Computed values

Task: estimate the DFT (r2SCAN) result for NbMo7 (space group P4/mmm) (at 20 GPa).
Answer: volume change -6.467 %